hydrogen-covered (111) surface of silicon, reaction SnCl2(g) + H* → SnHCl2* (insertion in a surface bond) at a surface Si atom, in-plane supercell area of 1.15 nm² / r2SCAN+rVV10 / final length of the Sn-Si bond formed in the reaction: 2.59 angstrom / final length of the Sn-H bond formed in the reaction: 1.71 angstrom
amorphous Ga-Zn-O with Ga:Zn = 5:1, O atom (bonded to 2 Ga and 1 Zn; 2.37 Å from the defect) at interstitial H (charge -1; as H on metal; nearest metals Zn at 1.7 Å, Ga at 1.7 Å, Zn at 2.5 Å, Ga at 2.9 Å and Ga at 3.1 Å) / HSE06 on r2SCAN geometries (remark: such values missed their lab check; a learned potential made the glass; usually not the lowest form at this charge) / ¹⁷O QCC (C_Q): 5.97 MHz
c-boron nitride, vanadium atom occupying a boron lattice site, charge +1, spin 1/2, about D2d symmetry, nucleus: B with 4 N at 1.55 to 1.56 Å, 5.13 Å from the atom with the most spin, mean of 8 alike / PBEsol on HSE06 geometries (remark: not a gapped ground state in this method) / a_iso(¹¹B): 0.40 MHz / b(¹¹B) (A∥ = a + 2b): 0.16 MHz / boron-11 quadrupole coupling constant (QCC): -0.08 MHz / integrated spin magnetization in the atom's Voronoi volume: 0.000 electrons
near-interfacial V_N (F added) in Si3N4/Si(001), at a depth of 3.7 Å in amorphous Si3N4 from interface 1 / DFT (r2SCAN) (remark: one site in one model; shallow levels aren't counted) / stable charge state throughout the Si band gap: 0.00 e
Ta4N3 in I4/mmm, No. 139, Cd_{i} migration, defect rock salt, vacancies ordered / PBEsol on r2SCAN geometries (remark: not checked against measurements) / migration barrier within the (001) plane: 4.13 eV / upper bound on the migration barrier for three-dimensional diffusion: 5.73 eV / transition-state solution energy of Cd, highest saddle, vs. elemental bulk Cd: 11.96 eV
titanium silicate model compound Si(OH)3-OTi(OH)3 undergoing Si–O cleavage by OH⁻ in aqueous medium, explicit solvation by 3 further H2O, 1 mol dm⁻³ etchant, by an associative mechanism / ωB97M-V/C-PCM//B3LYP-D4 (remark: this method missed its lab check; includes the metal's uptake of water; the metal may hold too few waters; forms with a further bridge, which can be much lower, were left out) / first transition-state free energy with respect to infinitely separated reactants (silicon–oxygen bond formation and hydrogen transfer, 25 °C): -6.5 kJ mol⁻¹
the aqueous cleavage of the Zr-O bond of ZrF3-OSi(OH)3 (a cluster model of a silicate of Zr) by H3PO4, 3 further explicit waters, etchant at 1 mol/L, a path on which the metal first binds the new group / PBE0-D3(BJ)/SMD//B3LYP-D4 (remark: this method missed its lab check; includes the metal's uptake of water; the metal may hold too few waters; forms with a further bridge, which can be much lower, were left out) / relative Gibbs energy of the pre-reactive complex (25 °C, separated reactants as zero): -57.8 kJ mol⁻¹ / G_rel of the 1st TS (forming Zr–O bond, 25 °C, zero at separated reactants): -28.5 kJ mol⁻¹ / G(first intermediate) − G(separated reactants) at 25 °C (intermediate with the bond intact and a new non-water group on the metal): -80.1 kJ mol⁻¹ / relative free energy of the second transition structure (H transfer) at 25 °C, with the sum of the isolated reactants set to zero: -70.3 kJ mol⁻¹ / ΔG(IM2) relative to isolated reactants (bond unbroken, new metal-bound group other than H₂O, T = 25 °C): -66.0 kJ mol⁻¹ / relative Gibbs energy of TS3 (Zr-O scission, 25 °C, separated reactants = 0): -44.5 kJ mol⁻¹
amorphous phase of In-Ga-Zn-O with 2:1:2 cation stoichiometry, In atom (bonded to 6 O; 3.17 Å from the defect) at an O vacancy holding two H (charge +2; as one H on metal and a hydroxyl; the missing O was bonded to 2 In and 1 Zn; nearest metals In at 1.8 Å, Zn at 2.5 Å, Zn at 2.7 Å, In at 2.8 Å and Zn at 3.2 Å) / LAK on r2SCAN geometries (remark: such values missed their lab check, which had only other elements; a learned potential made the glass; the structure isn't a minimum in HSE06; includes a lasting rearrangement of the glass) / C_Q (e²qQ/h) of ¹¹⁵In: -259 MHz
Hf_In defect near the interface between amorphous HfO2 and the amorphous In2O3 beneath it, d = 3.0 Å from interface 1 into a-In2O3, local coordination 6 × O / HISS (remark: one site in one model; a metastable level in HSE06; the glass itself may hold the carrier; includes a wider rearrangement of the stack; involves a charge at which the stack's own anions bond to each other; not converged with the cell's size) / trap energy E_T − E_V for the +3/+2 transition, with respect to the a-In2O3 valence band: 1.99 eV
the reaction Ru(PhEt)(chd)* → Ru(chd)* + PhEt* on Ru(10-15) precovered with 5.9 NH per nm², 1.69 nm² cell, PhEt: ethylbenzene, chd: 1,3-cyclohexadiene / RPBE//rev-vdW-DF2 (remark: the layer rearranges into a higher form than its reference, and a lower one may exist; the search may have missed a lower arrangement of the layer; the clean surface's value is doubtful) / ΔE_TS relative to the clean surface (gas-phase reference for both): 3.41 eV
inward migration of phosphorus at the Co/Si-terminated (110) surface of CoSi2, 1.2 P nm⁻², initial state: lowest-energy site ≤ 2.15 Å deep, final state: lowest-energy site 2.15–4.3 Å deep / rev-vdW-DF2 (remark: not checked against measurements; the saddle leads to a state with a displaced host atom; not the effective barrier, as the route passes a lower minimum that would trap the atom) / E_TS − E_IS without zero-point energy: 0.08 eV
hydroxylated monoclinic HfO2(001), with 7.6 bridging OH per nm², N atom (in C11H24HfN3; bonded to H, 2 C and Hf; donating an H bond to O) of reacted HfCp(NMe2)3 (turned into C11H24HfN3 (with H from the slab, on Hf and O)), coverage 0.95 per nm² / r2SCAN ΔSCF on r2SCAN+rVV10 geometries (remark: its lab check passed, but had no case like this; other products may be lower) / N 1s core ionization energy (relative to the vacuum level of the surface with no adsorbate, calibrated using one experimental peak): 404.94 eV
gaseous ZnCl2(SMe2), name: dichloro(dimethyl sulfide)zinc / G0W0@ωB97X-D3(BJ)//ωB97X-D3(BJ) (remark: not checked against measurements) / binding energy of occupied level 2 counted down from the HOMO, degenerate levels counted once: 10.8 eV / binding energy of occupied level 3 counted down from the HOMO, degenerate levels counted once: 11.3 eV / binding energy of occupied level 4 counted down from the HOMO, degenerate levels counted once: 11.8 eV / binding energy of occupied level 5 counted down from the HOMO, degenerate levels counted once: 12.5 eV / binding energy of occupied level 6 counted down from the HOMO, degenerate levels counted once: 13.5 eV / binding energy of occupied level 7 counted down from the HOMO, degenerate levels counted once: 14.1 eV
Si2N2O in Cmc21, B on Si's site next to C on N's site, charge 0 / DFT (r2SCAN) / Bader charge on a single O atom at 1.8 Å from the defect centre: -1.51 e / average net Bader charge of 2 nitrogen atoms at a distance of 2.0 Å from the defect centre: -2.24 e / average net Bader charge of 2 silicon atoms at a distance of 2.4 Å from the defect centre: 3.06 e / Bader charge on a single Si atom at 2.9 Å from the defect centre: 3.12 e / average net Bader charge of 2 nitrogen atoms at a distance of 3.0 Å from the defect centre: -2.27 e / Bader charge on a single Si atom at 3.0 Å from the defect centre: 3.12 e
platinum dialuminide in Fm-3m, No. 225, suspended (110)-oriented film, 0.63 nm in thickness,, 3-layer slab / PBEsol on rescaled r2SCAN geometries (remark: not checked against measurements) / formation energy per atom relative to the parent bulk crystal at 0 K: 0.528 eV atom⁻¹ / energy relative to bulk, normalised to the nominal surface area (T = 0 K): 1.55 J/m^2
CH3OH* → CH2OH* + H* step on iridium(111) carrying 2.5 preadsorbed N,N'-dimethylacetamidinate (Me-amd) ligands per nm², 1.61 nm² cell, Me-amd: N,N'-dimethylacetamidinate / optB88-vdW//rev-vdW-DF2 (remark: the same calculation in rev-vdW-DF2 missed its lab check on clean surfaces' barriers; it binds differently on the clean surface; the clean surface's cell may differ in width) / ΔE_TS relative to the clean surface (gas-phase reference for both): 0.06 eV
clean silicon (001) surface with a 2×1 reconstruction, reaction Ge2H6(g) → Ge2H5* + H* (dissociative adsorption) at neighbouring atoms of two dimers in one row (bare Ge and bare Ge), A = 2.36 nm² per surface cell / HSE06-D3(BJ)//r2SCAN+rVV10 (remark: not checked against measurements) / precursor-state adsorption energy before reaction (negative = bound): -0.89 eV
monoclinic ZrO2(001) hydroxylated to 7.5 bridging OH/nm², reaction O-H* + WF6 → O-WF5* + HF (first ligand exchange), in-plane supercell area of 1.07 nm² / rev-vdW-DF2//r2SCAN+rVV10 (remark: not checked against measurements) / energy of adsorption of the unreacted species (exothermic taken as negative): -1.14 eV / ΔE_rxn (separated reactants → separated products): -1.03 eV / reaction energy ΔE from non-interacting reactants to adsorbed products, desorption not included: -1.67 eV / ΔE_des (gaseous product): 0.64 eV
Be-doped InAlP2 (P-4m2, 6.25% of Al sites substituted, 6.8×10²⁰ cm⁻³), neutral dopants arranged periodically in an ordered alloy, fixed undoped r2SCAN cell, without spin-orbit interaction / TASK on r2SCAN geometries (remark: the same calculation in HSE06 missed its lab check) / optical effective mass of the undoped host with the same number of holes in a jellium background: 0.651 mₑ / unscreened plasma energy of the pristine host with as many holes and a uniform compensating background charge: 1.20 eV
SiO2/4H-SiC(11-20) interface, C atom (bonded to 1 O at 1.56 Å and 3 Si at 1.85 to 1.96 Å; 3.0 Å from the defect's centre; 0.7 Å into the 4H-SiC from the interface) at a C vacancy (charge +2; 2.2 Å into the 4H-SiC from the interface) in a stack / HSE06 ΔSCF (remark: atoms' shifts narrowly missed their lab check; one small model of the interface; atoms move off their sites) / C 1s CLS vs. the same atom with the defect absent: 1.50 eV
aqueous conversion of [ScBr(H2O)5]²⁺ (octahedral, singlet) to [ScBr(H2O)7]²⁺ (square antiprismatic, singlet), balancing H2O in the liquid state / r2SCAN-D4/SMD//B3LYP-D4 with no outer waters (remark: not checked against measurements) / standard Gibbs free energy change at 25 °C: 9.9 kJ mol⁻¹
second transition state in the aqueous cleavage of the Si-O bond of Si(CH3)(OH)2-OH (a cluster model of a low-k organosilicate) by water, 3 further explicit waters, in pure water, associative path; at this point: Si-O breaks and 2 H transfers / B3LYP-D4/C-PCM / Si-O bond distance (bond to the leaving group): 1.854 angstrom / imaginary frequency magnitude: 718 1/cm
GaAs(110) (clean surface), surface As atom (bonded to 3 Ga, and to Ti of the adsorbate; 0.2 Å below the adsorbate-free surface's top heavy atom) beside intact adsorbed Ti(NMe2)4, surface coverage 0.74 nm⁻² / HSE06 ΔSCF on r2SCAN+rVV10 geometries (remark: its lab check passed, but had no case like this) / As 3d5/2 binding energy shift relative to the substrate peak: -0.47 eV
Sc-doped antipolar orthorhombic Pbca HfO2 with 12.5% Sc on the cation sites and 3.12% charge-compensating O vacancies on the O sites, in-plane cell vectors of the polar phase's (001) plane scaled by 0% biaxial strain, own orientation of lowest energy, one special quasi-random Hf28Sc4O62 cell / HSE06 on r2SCAN+rVV10 geometries (remark: not checked against measurements) / computed E_gap (counting any defect levels): 5.40 eV